Simulation summary

formula & method & remark & reaction energy (each species adsorbed separately) [eV] \\
\hline
step Al(C$_2$H$_5$)$_3$* + CuI* → Al(C$_2$H$_5$)$_3$I* + Cu* on θ-CuAl$_2$(101) terminated by Al/Cu & r²SCAN+rVV10//rev-vdW-DF2 & this method puts whole depositions too far uphill & 0.49 \\